Calculated properties

1. CrGa2AlO6 [R3], neutral Al-on-Cr antisite, 40-atom cell: DFT (r2SCAN) (remark: doubtful) theoretical largest spacing between adjacent energy levels near the Fermi level 3.231 eV, theoretical E_LUMO − E_HOMO 3.231 eV